Computed values

CuAu5Se3 (P21/m) by r²SCAN+rVV10 → volume 20.6 Å^3/atom
RbFeSiO4 (P21/c) by r²SCAN+U → bulk modulus B0 42 GPa
GeSi2O6 (P3212) by r²SCAN → bulk modulus B0 42 GPa
NdNi2SbO6 (P-1) by r²SCAN+U+rVV10 (remark: 4f moments left out) → largest atomic magnetic moment 1.68 μB, saturation magnetisation μ_0M_s 0.00 T, E(lowest non-FM order) − E(FM) -19 meV per magnetic atom